Simulation summary

Calculations on Sr4CrFeO6 [C2/m] (under uniaxial strain of -0.8% in the [001] direction) with vdW-DF2 (remark: doubtful) yield a volume of 15.5 Å³ per atom.